Compound	Symmetry	Case	Functional	Remark	Result
Fe<sub>2</sub>Co<sub>2</sub>Al	#166	-	r²SCAN	-	rigidity modulus 106 GPa; Young's modulus (Y) 267 GPa
Cd<sub>2</sub>P<sub>2</sub>O<sub>7</sub>	#15	-	HSE06	-	calculated min. direct gap 5.19 eV; calculated band gap in the presence of spin-orbit coupling 4.92 eV
LiSc<sub>8</sub>In<sub>23</sub>	#123	-	r²SCAN	-	rigidity modulus 33 GPa; Young's modulus (Y) 85 GPa
Y3BiS6	P21/m	-	HSE06	-	calculated band gap E<sub>g</sub> 2.04 eV
Mn<sub>2</sub>RuSi	#216	-	r²SCAN	-	ρ 7.81 g/cm^3; E<sub>compound</sub> − E<sub>competing</sub> phases 58 meV atom⁻¹; cohesive energy 4.72 eV atom⁻¹; density of states at the Fermi level 0.56 per eV per atom
Ta<sub>2</sub>Al<sub>4</sub>C<sub>5</sub>	#166	C<sub>i</sub>	r²SCAN	-	E<sub>b</sub> of one added C atom -3.75 eV; partial atomic volume of a single added C atom 3.4 Å³; net spin moment change of the simulation cell after inserting one carbon atom 0.00 μB
ZnAlAsSe	#160	Sb<sub>Se</sub>	the study of a defect (r²SCAN, against HSE06's band edges)	-	formation energy of the defect with the Fermi level at mid-gap, under growth conditions that favour it 0.68 eV
TiBe12	I4/mmm	-	r²SCAN	-	calculated band gap E<sub>g</sub> 0.00 eV
Ge<sub>4</sub>SiSe<sub>6</sub>	#9	Tl<sub>Ge</sub>	the study of a defect (r²SCAN+rVV10, against HSE06's band edges)	-	formation energy of the defect with the Fermi level at mid-gap, under growth conditions that favour it -0.63 eV
NaInSi<sub>2</sub>O<sub>6</sub>	#15	-	DD-RSH-CAM with spin-orbit coupling	-	calculated band gap E<sub>g</sub> 7.90 eV
K<sub>2</sub>Se<sub>3</sub>	#36	-	HSE06	-	calculated band gap E<sub>g</sub> 1.50 eV
SrNiIn<sub>4</sub>	#51	-	r²SCAN	-	ρ 7.02 g/cm^3; E<sub>compound</sub> − E<sub>competing</sub> phases 51 meV atom⁻¹; cohesive energy 3.03 eV atom⁻¹; density of states at the Fermi level 0.39 per eV per atom
Bi15AlZr16O56	R-3m	-	r²SCAN	-	ρ 7.31 g/cm^3; cohesive energy 5.87 eV atom⁻¹
NaBS2	R-3c	-	r²SCAN+rVV10	-	net magnetization 0.00 μB/atom
ScNiP	#62	-	r²SCAN	-	rigidity modulus 97 GPa; Young's modulus (Y) 242 GPa
Lu<sub>3</sub>Ni<sub>8</sub>Al	#194	-	r²SCAN	-	rigidity modulus 59 GPa; Young's modulus (Y) 158 GPa
Ag4CdGe2S7	Cc	neutral Ag vacancy, Ag-rich	r²SCAN	-	defect formation energy 0.93 eV
ZrReSi (11-21)	#189	-	the study of adsorption in HSE06+D4 (starting from r²SCAN's structures)	on one of two sides that nearly tie	energy change on hydrogen adsorption using the HSE06 hybrid functional with Grimme's D4 dispersion -1.59 eV
Hf5Ge4	Pnma	interstitial Cl	r²SCAN	-	E<sub>b</sub> of one added Cl atom -1.81 eV; partial atomic volume of a single added Cl atom 19.4 Å³; net spin moment change of the simulation cell after inserting one chlorine atom 0.00 μB
HgZn<sub>2</sub>O<sub>3</sub>	#43	Ni<sub>i</sub>	r²SCAN	with the framework broken	E<sub>b</sub> of one added Ni atom -0.82 eV
Ba<sub>2</sub>Pd<sub>9</sub>Sb<sub>3</sub> (10-1)	#15	-	GGA-PBEsol	-	surface energy σ 0.83 J m-2
Cu₂HgS₃SeSn	Cm, no. 8	-	the study of doping limits (r²SCAN, against HSE06's band edges)	-	depth of the n-type pinning level below the bottom of the conduction band -0.13 eV; p-type doping limit above the VBM 0.19 eV; max(n-type doping limit below CBM, p-type doping limit above VBM) 0.19 eV
Mg<sub>2</sub>TaN<sub>3</sub> (10-1)	#12	-	r²SCAN	-	r2SCAN-calculated energy of nondissociative adsorption of H<sub>2</sub> -0.06 eV
ZrMoGe	#62	-	r²SCAN+rVV10	-	average volume per atom 17.3 Å^3/atom